First-principles data

According to r²SCAN+rVV10, Cd5SSe3Te in R3m has an average volume per atom of 28.9 Å3/atom.

According to DFT-LDA, Mg4HgZnO6 in P-3m1 has an average volume per atom of 9.8 Å3/atom.